HSE06 ΔSCF on r2SCAN+rVV10 geometries predicts that a surface Ge atom (bonded to 3 Ge, and to O of the adsorbate; 0.7 Å below the adsorbate-free surface's top heavy atom) beside intact adsorbed EtOH on Ge(100)-p(2×2) (clean, buckled dimers) (at a coverage of 0.78/nm²) (remark: a 3p hole stands in for the 3d one) has an E<sub>B</sub>(Ge 3d5/2) (adsorbate-free surface E<sub>vac</sub> = 0, calibrated to one experimental line) of 34.38 eV and a Ge 3d5/2 binding energy shift relative to the substrate peak of 0.56 eV.
r2SCAN ΔSCF on r2SCAN+rVV10 geometries predicts that a surface Ge atom (bonded to H, Si and Ge, and to Si of the adsorbate; 0.1 Å above the adsorbate-free surface's top heavy atom) beside reacted SiCl2 (inserted into a surface Ge-Si bond) on hydrogen-passivated Si<sub>0.5</sub>Ge<sub>0.5</sub>(100)-2×1 surface (one H on each dimer atom) (at a coverage of 0.82/nm²) (remark: its lab check passed, but had no case like this; one random arrangement of the alloy; a 3p hole stands in for the 3d one; other products may be lower) has an E<sub>B</sub>(Ge 3d5/2) (adsorbate-free surface E<sub>vac</sub> = 0, calibrated to one experimental line) of 33.93 eV, a Ge 3d5/2 binding energy shift relative to the substrate peak of 0.29 eV, a Ge 3d5/2 CLS in the initial-state approximation, relative to the substrate peak of 0.02 eV and a core-hole screening contribution to the Ge 3d5/2 BE shift relative to the substrate signal of 0.27 eV.